Computed values

monoclinic P21/c Hf0.5Zr0.5O2 doped with 12.5% Ti on the cation sites, in-plane cell vectors of the polar phase's (111) plane scaled by +2% biaxial strain, own orientation of lowest energy, one special quasi-random Hf14Zr14Ti4O64 cell by r²SCAN+rVV10 -> average Bader charge of Ti 2.35 e, average Bader charge of Hf 2.72 e, average Bader charge of Zr 2.68 e, average Bader charge of O -1.33 e